DD-RSH-CAM run on paraguanajuatite (bismuth selenide), Cu at the Bi position finished: nearest-neighbour Cu–Se distance, charge state -1 = 2.57 Å, Cu off-site displacement, q = -1 = 0.17 Å, nearest-neighbour Cu–Se distance, charge state -2 = 2.44 Å, Cu off-site displacement, q = -2 = 1.10 Å